Computed values

With r²SCAN+rVV10 shifted to the HSE06 gap, we obtain for Sr₃Ge₂As₄ (C2/c) a long-wavelength refractive index of 3.11, an electronic contribution to the dielectric constant of 9.64, a n at 589 nm of 3.82, a long-wavelength birefringence of 0.214, an optical birefringence at 589 nm of 0.239 and an energy at which direct absorption first reaches 1 per micrometre of 1.66 eV.
Calculations on Ag₃Sc₃TiSe₈ (R-3m) with r²SCAN shifted to the HSE06 gap yield a long-wavelength refractive index of 3.07, an electronic contribution to the dielectric constant of 9.40, a n at 589 nm of 3.74, a long-wavelength birefringence of 0.219, an optical birefringence at 589 nm of 0.234 and an energy at which direct absorption first reaches 1 per micrometre of 1.33 eV.
With r²SCAN shifted to the HSE06 gap, we obtain for CuSc₂NpO₈ (C2/m) (remark: Its Cu is formally divalent, but has no moment here. Opposed spins weren't tried, and may lie lower and have a far wider gap, so this state and its values may be false) a long-wavelength refractive index of 2.36, an electronic contribution to the dielectric constant of 5.55, a n at 589 nm of 2.56, a long-wavelength birefringence of 0.400, an optical birefringence at 589 nm of 0.513 and an energy at which direct absorption first reaches 1 per micrometre of 2.65 eV.
With r²SCAN+rVV10 shifted to the HSE06 gap, we obtain for SrGdAgSe₂S (Cmcm) a long-wavelength refractive index of 2.57, an electronic contribution to the dielectric constant of 6.60, a n at 589 nm of 2.77, a long-wavelength birefringence of 0.047, an optical birefringence at 589 nm of 0.067 and an energy at which direct absorption first reaches 1 per micrometre of 2.70 eV.
Calculations on Fe₂TeO₆ (iron(III) tellurate) (P4₂/mnm) with r²SCAN+U shifted to the HSE06 gap yield a long-wavelength refractive index of 2.16, an electronic contribution to the dielectric constant of 4.67, a n at 589 nm of 2.25, a long-wavelength birefringence of 0.122, an optical birefringence at 589 nm of 0.129 and a constringence of 17.
Calculations on Rb₂KRuOF₅ (I4mm) with r²SCAN shifted to the HSE06 gap yield a long-wavelength refractive index of 1.56, an electronic contribution to the dielectric constant of 2.44, a n at 589 nm of 1.58, a long-wavelength birefringence of 0.142, an optical birefringence at 589 nm of 0.160 and a constringence of 44.
With r²SCAN+U shifted to the HSE06 gap, we obtain for MnV₂O₅ (Cmcm) a long-wavelength refractive index of 2.43, an electronic contribution to the dielectric constant of 5.91, a n at 589 nm of 2.88, a long-wavelength birefringence of 0.620, an optical birefringence at 589 nm of 1.047 and an energy at which direct absorption first reaches 1 per micrometre of 2.13 eV.
Calculations on Ca₂YbAsCl₃ (P4/mmm) with r²SCAN+rVV10 shifted to the HSE06 gap yield a long-wavelength refractive index of 2.24, an electronic contribution to the dielectric constant of 5.03, a n at 589 nm of 2.42, a long-wavelength birefringence of 0.228, an optical birefringence at 589 nm of 0.344 and an energy at which direct absorption first reaches 1 per micrometre of 1.80 eV.